First-principles data

| crystal | space group | case | method | remark | result |
|---|---|---|---|---|---|
| Ti | P6_3/mmc | As replacing Ti at the peak of the γ-surface path for a 1/3[-12-10] displacement on (10-10) | PBEsol on r²SCAN geometries | not checked against measurements | segregation energy (on the site nearest the fault plane, negative if bound) 0.415 eV; segregation energy (on the lowest site near the fault, negative if bound) -0.271 eV |
| ZrN | Fm-3m | Cu on Zr's site at the coherent twin boundary through the cations on (111) | PBEsol on r²SCAN geometries | not checked against measurements; the reference site may not be converged; a lower structure may be missing | segregation energy (on the site nearest the fault plane, negative if bound) 0.493 eV; segregation energy (on the lowest site near the fault, negative if bound) 0.043 eV |
| silver replacing one silicon atom 2.3 Å beneath the tetragonal MoSi2(110) surface terminated by molybdenum and silicon | - | - | BEEF-vdW on rescaled rev-vdW-DF2 geometries | the same calculation in rev-vdW-DF2 missed its lab check on pure metals; reference state: run without spin, though it may be magnetic | segregation energy (from the like site 4.5 Å deep, negative if this site is favored) 0.00 eV |
| SiC | P6_3mc | substitutional O on the Si site at the (4,4) quadruple Shockley stacking fault on the (0001) plane, 4H, Zhdanov sequence towards the Si face, q = 0 | PBEsol on rescaled r²SCAN geometries (VASP) | not checked against measurements | segregation energy (on the site nearest the fault plane, negative if bound, from the bulk's hexagonal site) -0.010 eV |
| Ir replacing one Si atom at a depth of 0.6 Å in Ni-terminated δ-Ni2Si(100) | - | axis convention b < a < c | BEEF-vdW on rescaled rev-vdW-DF2 geometries | the same calculation in rev-vdW-DF2 missed its lab check on pure metals | segregation energy (from the like site 3.5 Å deep, negative if this site is favored) -0.42 eV |
| Re | P6_3/mmc | W solute atom at an Re lattice site near the I2 SF on (0001) | RPBE on r²SCAN geometries | not checked against measurements | segregation energy (on the site nearest the fault plane, negative if bound) -0.211 eV |
| Hf | P6_3/mmc | Pb solute atom at an Hf lattice site near the I2 SF on (0001) | PBEsol on r²SCAN geometries | not checked against measurements | segregation energy (on the site nearest the fault plane, negative if bound) -0.523 eV |
| InSb | F-43m | oxygen replacing antimony at the intrinsic stacking fault on the (111) plane, charge state +1 | PBEsol on rescaled r²SCAN geometries (VASP) | not checked against measurements; the reference site may not be converged; uncertain by about 0.005 eV from the potential step across the fault | segregation energy (on the site nearest the fault plane, negative if bound, from the side of the polar fault on which the guest's energy is lower) -0.058 eV |
| one nickel atom incorporated on the aluminum sublattice in the outermost plane of the aluminum-terminated (100) face of NiAl | - | - | rev-vdW-DF2 | this method missed its lab check on pure metals | segregation energy (from the like site 5.7 Å deep, negative if this site is favored) -0.85 eV |
| Os | P6_3/mmc | Al solute atom at an Os lattice site near the I2 SF on (0001) | RPBE on r²SCAN geometries | not checked against measurements; the reference site may not be converged | segregation energy (on the site nearest the fault plane, negative if bound) -0.482 eV |
| Sn in place of one Si atom 2.1 Å below the Sc-terminated ScSi(010) surface | - | axes c < a < b | r²SCAN+rVV10 on rescaled rev-vdW-DF2 geometries | the same calculation in rev-vdW-DF2 missed its lab check on pure metals; reference state: run without spin, though it may be magnetic | segregation energy (from the like site 5.4 Å deep, negative if this site is favored) -0.08 eV |
| RuAl | Pm-3m | Cr on Ru's site at the top of the slip by [001] on (110) | PBEsol on r²SCAN geometries | not checked against measurements; the straight path's top, though a path that relaxes sideways is lower | segregation energy (on the site near the fault that is lowest in r2SCAN, but not in this method, negative if bound) -0.053 eV |
| Ta | Im-3m | Zr on Ta's site at the top of the slip by 1/2[1-11] on (110) | r²SCAN | not checked against measurements | segregation energy (on the site nearest the fault plane, negative if bound) -0.283 eV; change in the fault energy per 1% of sites (estimated for a dilute random solution) -11.5 mJ/m² |
| Nb | Im-3m | selenium on a niobium site at a coherent twin boundary (CTB) on (112), after a lateral shift from the ideal structure | r²SCAN | not checked against measurements; the reference site may not be converged | segregation energy (on the site nearest the fault plane, negative if bound) -0.183 eV; segregation energy (on the lowest site near the fault, negative if bound) -0.246 eV |
| Ru(10-11) with one Ru atom 0.3 Å below the surface replaced by Co | - | - | RPBE on rescaled rev-vdW-DF2 geometries | the same calculation in rev-vdW-DF2 missed its lab check on pure metals; reference state: a lower magnetic state may have been missed | segregation energy (from the like site 4.4 Å deep, negative if this site is favored) -0.31 eV |
| BAs | F-43m | zirconium on a boron site at a coherent twin boundary (CTB) on (111), rotational twin, defect charge q = +1 | HSE06 on r²SCAN geometries (VASP) | not checked against measurements; uncertain by about 0.005 eV from the potential step across the fault | segregation energy (on the site nearest the fault plane, negative if bound, from the side of the polar fault on which the guest's energy is lower) 0.215 eV; segregation energy (on the lowest site near the fault, negative if bound, from the side of the polar fault on which the guest's energy is lower) -0.075 eV |